formula  symmetry  case  functional  remark  result  lab value
NiSi  Pnma  boron interstitial defect  r2SCAN  -  relaxation volume in a 192-site supercell 5.8 Å³; separation between the defect atom and its nearest Ni neighbour 2.10 Å; Bader charge of the B defect atom -1.10 e  -
cubic BN  -  ruthenium interstitial defect  DD-RSH-CAM  a lower state may be missing; this method missed its lab check  upper limit of the stable charge-state range 2 e; lowest stable defect charge state -2 e  -
amorphous Ga2O3  -  Ga atom (neighbours O at 1.86, 1.93, 1.95, 1.96 and 2.00 Å; nearest metal Ga at 2.81 Å; 2.33 Å from the defect) at interstitial H (charge +1; as a hydroxyl; nearest metals Ga at 2.3 Å, Ga at 2.3 Å, Ga at 2.8 Å, Ga at 2.8 Å and Ga at 3.2 Å)  r²SCAN ΔSCF  not checked against measurements; a learned potential made the glass; without the cell's charged background, about 0.2 eV higher per unit of positive charge  E_B(Ga 2p) − ⟨E_B(Ga 2p, defect-free film)⟩ 0.54 eV  -
bare RuAl(110) surface  -  surface Ru atom (bonded to 6 Al and 4 Ru, and to Mo of the adsorbate; 0.3 Å below the adsorbate-free surface's top heavy atom) beside intact adsorbed MoF6, coverage 1.00 per nm²  RPBE ΔSCF on r²SCAN+rVV10 geometries  its lab check passed, but had no case like this; partly dissociated, with a bond stretched by over 18%; at best metastable, as a reacted form is lower  XPS chemical shift of Ru 3d5/2 from the substrate component 0.52 eV  -
AlN  P63mc  Bi substituting for N at the I2 intrinsic stacking fault on (0001), charge 0  PBEsol on r²SCAN geometries  not checked against measurements  segregation energy at the site closest to the fault plane (negative = bound) -0.413 eV  -
low-density amorphous InGaZnO4 (5.24 g/cm³)  -  O atom (bonded to 2 In and 1 Zn; 3.95 Å from the defect) at interstitial H (charge -1; as a hydroxyl; nearest metals Zn at 2.4 Å, Zn at 2.4 Å, Ga at 2.7 Å, In at 3.0 Å and Zn at 3.4 Å)  HSE06 on r²SCAN geometries  such values missed their lab check; a learned potential made the glass; metals trap two of the electrons, and in HSE06 such forms are almost never as stable as charge +1; includes a lasting rearrangement of the glass  electric quadrupole coupling constant C_Q of the O-17 nucleus 5.43 MHz  -
distorted cubic TaN(100) without adsorbates  -  C atom (bonded to O and 2 C) of intact adsorbed acetylacetone (enol), coverage 0.65 per nm²  RPBE ΔSCF on r²SCAN+rVV10 geometries  its lab check passed, but had no case like this; the thin slab distorts; the surface is metastable, as it has a lower form; the slab is probably too thin, so it may be 0.4 eV off; at best metastable, as a reacted form is lower  BE(C 1s) relative to the Fermi edge with single-line experimental calibration 286.16 eV  -
Al substituting for Si at the Σ9 (221)[1-10] symmetric tilt grain boundary in fluorite CoSi2  -  one solute atom per 1.27 nm²  PBEsol  not checked against measurements  solute binding energy at the most stable site relative to a substitutional site in bulk CoSi2, negative if bound -0.36 eV  -
bare InP(110)  -  -  HSE06 ΔSCF on r²SCAN+rVV10 geometries  -  vacuum-referenced P 2p3/2 XPS binding energy of the interior component at a depth of roughly 4 Å (calibrated to a single measured peak) 133.34 eV  -
antiferrodistortive SrTiO3  -  aluminum at the titanium position, charge 0, spin 1/2, about C1 symmetry, nucleus: O with 1 Al at 1.91 Å, 1 Ti at 1.91 Å and 3 Sr at 2.74 to 2.78 Å, 2.62 Å from the atom with the most spin  r²SCAN on HSE06 geometries  this charge is never the stable one; some of the distortion may be the host's own; in a test radical the isotropic part was over 25% off the all-electron value  a_iso(¹⁷O) -14.0 MHz; anisotropic ¹⁷O hyperfine coupling constant b (A∥ = a + 2b) -13.6 MHz  -
surface-fluorinated monoclinic HfO2(-111) (F coverage: 18.3 atoms/nm²)  -  ligand transfer F* + SiCl4 → Cl* + SiFCl3, which hands Cl to a top Hf atom (originally bonded to 5 F and 3 O; already with 2 Cl in place of as many F; already 2.8 Å from its original site), 1.31 nm² cell  RPBE//r²SCAN+rVV10  not checked against measurements; the starting surface has a lower form; the surface is metastable, as it has a lower form  adsorption energy of the reactant in the initial state, negative when bound 0.82 eV; reaction energy before product desorption, relative to the separated reactants 0.35 eV; reaction energy from the separated reactants to the separated products, in the surface's lowest form found -0.15 eV  -
As in place of one Mo atom 0.1 Å below the Mo/Si-terminated tetragonal MoSi2(110) surface  -  As relaxes off the site  RPBE on rescaled rev-vdW-DF2 geometries  the same calculation in rev-vdW-DF2 missed its lab check on pure metals; metastable, as the impurity lies lower away from the site  As-on-Mo defect formation energy E_f (chemical potentials: gas-phase AsH3 − 3/2 H2 for As, elemental solid for Mo) 0.73 eV; solute segregation energy (zero at the corresponding site 4.6 Å deep, negative where this site is more stable) -3.98 eV  -
N2/(2×1)-O/Mo(110) with half a monolayer of threefold-site O  -  coverage 0.89 per nm², intact  r²SCAN+rVV10  -  deformation energy of the surface 0.19 eV; adsorbate preparation energy 0.01 eV; adsorbate-surface interaction energy E_int at the adsorbed geometry -0.56 eV; nonlocal dispersion component of E_ads -0.17 eV; zero-point vibrational energy difference upon adsorption 0.05 eV; highest harmonic wavenumber of the adsorbate 2228 cm-1  -
α-quartz GeO2  -  boron at the germanium position, charge 0, spin 1/2, about C1 symmetry, nucleus: Ge with 4 O at 1.74 Å, 4.43 Å from the atom with the most spin  r²SCAN on HSE06 geometries  -  C_Q(⁷³Ge) 8.25 MHz; local spin population from Voronoi analysis 0.000 electrons  -
Pd5AgP  P4/mmm  -  PBEsol + Boltzmann transport  the same calculation in r2SCAN missed its lab check  electron-phonon resistivity at 295 K along [100] 8.42 μΩ-cm; ρ_c(295 K), phonon-limited 11.1 μΩ-cm; direction-averaged phonon-limited resistivity at 295 K 9.16 μΩ-cm  -
Ga_Hf defect near the interface between amorphous HfO2 and the amorphous InGaZn4O7 beneath it  -  3.8 Å into the amorphous HfO2 from interface 1, at a site bonded to 7 O  r2SCAN  one site in one model; includes a wider rearrangement of the stack; not converged with the cell's size; its depth differs with its charge; the same calculation in HSE06 missed its lab check  U_eff (q = 0) -0.33 eV  -
NiAl  Pm-3m  ledge along [010] on the (100) surface terminated by the Al layer, unreconstructed, one layer high, from the vicinal (201) surface with terraces 5.7 Å wide, lowest-energy edge termination in PBEsol at midway chemical potentials, whose least coordinated atom is Al with 8 neighbours, with 0.5 fewer Al atoms per period than the crystal and its terraces would have  PBEsol  -  relaxation-induced lowering of the step energy E_step per repeat unit along the edge 94 meV; additional missing neighbours per period along the step compared with the terraces (within 2.98 Å) 2; periodicity L along the step direction 2.86 Å; h_step 2.86 Å  -
diamond cubic Si  Fd-3m  tin–carbon defect pair (Sn_Si–C_i), charge +1, Cs symmetry, local vibrational mode: the highest of 2  r2SCAN  -  KE(defect C)/KE(mode) 0.82; mode KE fraction on one Si (1.82 Å from defect C) 0.07; mode KE fraction on one Si (1.78 Å from defect C) 0.07; mode KE fraction on one Si (1.83 Å from defect C) 0.04; vibration angle of the defect's C atom from a ⟨111⟩ direction 8 deg  -
the gas-phase reaction CoCp(CO)2 + H2O → Co(OH)(CO)2 + CpH  -  -  PBE0-D3(BJ)  not checked against measurements; a ground state's spin is unsure  reaction enthalpy at 298 K 149.4 kJ/mol; ΔS_rxn at 298 K and 1 bar 69 J/(mol K)  -
ZrF4 on the bare copper (111) surface  -  coverage 1.14 per nm², intact  rev-vdW-DF2  the same calculation in r2SCAN+rVV10 missed its lab check  adsorption energy (negative if bound) -0.33 eV  -
pseudomorphic Os/Nb(110)  -  1 monolayer  r²SCAN+rVV10  a stack has a lower form in a 2×2 cell  Φ 4.61 eV; shortest distance between the first layer and substrate Nb atoms 2.56 Å; net Bader charge per atom of the first layer -0.60 e; size of the outermost atomic layer's Hirshfeld spin moment, per atom 0.00 Bohr magnetons; ε_d − E_F (top layer) -1.45 eV  -
D022 TaNi3  I4/mmm  -  r²SCAN+SOC  not checked against measurements  (ρ₀λ)_a, constant mean free path 12.7 ×10⁻¹⁶ Ω m²; resistivity–mean free path product for transport along c, constant-λ approximation 15.1 ×10⁻¹⁶ Ω m²; orientation-averaged ρ₀λ figure of merit in the constant-mean-free-path approximation 13.4 ×10⁻¹⁶ Ω m²  -
monoclinic Pt3Si  -  -  rev-vdW-DF2  -  ΔH_f -0.49 eV atom⁻¹  Pt3Si (phase not stated): formation enthalpy -211 kJ/mol (298 K)
a-Si3N4 slab terminated by NH2 (4.3 nm⁻²) and NH (4.3 nm⁻²)  -  reaction N-H* + Mo(NMe2)4 → N-Mo(NMe2)3* + HNMe2 (Mo(NMe2)4 = tetrakis(dimethylamido)molybdenum) at a full inhibitor layer of acetylacetone (enol) (bound by Hacac + NH2* → C5H7O2* + NH3; 3.4 per nm²), 1.16 nm² cell  HSE06-D3(BJ)//r²SCAN+rVV10  not checked against measurements; from a constrained structure, not a true saddle; its edge-sharing tetrahedra may be unusually reactive; its electronic state is in doubt; one patch of a glass that a learned potential made; the slab has a lower form  ΔE‡ relative to the separated reactants 7.00 eV; reaction barrier from the adsorbed state 7.55 eV; ΔE‡ shift of the TS level by the inhibitor (inhibited − uninhibited, best site on each) 7.20 eV  -
gas-phase reaction Al(C2H5)2Br → Al(C2H5)(CH2)Br + CH3  -  -  r²SCAN-D4//PBE0-D3(BJ)  not checked against measurements  reaction enthalpy at 298 K 312.5 kJ/mol  -
coplanar C_S–V_S defect pair in 2D 2H-WS2 (free-standing monolayer)  -  -  r²SCAN+rVV10  not checked against measurements  binding energy E_b (isolated defects minus complex) for neutral defects -0.05 eV  -
bimolecular surface reaction of WCl6 and AlH2 adsorbates to WCl5 and AlH2Cl adsorbates on the (110) face of tungsten  -  -  r²SCAN+rVV10//rev-vdW-DF2  the same calculation in rev-vdW-DF2 missed its lab check; only an estimate, as no saddle converged  E_a relative to separately adsorbed reactants 0.30 eV  -
OH-terminated amorphous Al2O3 (7.2 OH nm⁻²)  -  methoxytrimethylsilane adsorbed, 1.11 nm² cell, gas at 10 Pa  transition-state theory on optB88-vdW//r²SCAN+rVV10  not checked against measurements; one patch of a glass that a learned potential made; the slab has a lower form  common logarithm of the fraction of sites occupied by the intact molecule at equilibrium at 250 °C, disregarding reactions -3.7  -
ZnO in the P63mc structure containing 8.8×10²⁰ zirconium impurities per cubic centimeter on 2.08% of the zinc lattice positions  -  periodic array of neutral dopants, at the undoped r2SCAN lattice, no spin-orbit coupling  HSE06 on r²SCAN geometries  not checked against measurements  impurity scattering potential for electrons (rms matrix element times cell volume) at q = 0.60 Å⁻¹ and 1.05 eV from the conduction band edge 28 eV Å³  -
perovskite SrHfO3:Ta,N (1 Ta_Hf + 1 N_O per 8 f.u.)  -  lowest arrangement found, stress-free, space group P1, pseudocubic axes a ≤ b ≤ c  r²SCAN+rVV10  not checked against measurements; the cell is polar, so this may be a frozen ferroelectric's response; includes local shifts around the defects  polarization estimated from nominal ionic charges 3.0 μC cm⁻²  -
the gas-phase dissociative ionization e⁻ + Hacac → CH3C(CH)OH + CH3CO⁺ + 2 e⁻  -  parent molecule: acetylacetone (enol)  PBE0-D3(BJ)//ωB97X-D3(BJ)  -  thermochemical threshold at 0 K 11.80 eV  -
the gas-phase dissociative ionization e⁻ + SnCl(NMe2)2 → Sn(NMe2)2⁺ + Cl + 2 e⁻  -  -  r²SCAN-D4//ωB97X-D3(BJ)  not checked against measurements  thermochemical threshold at 0 K 9.44 eV  -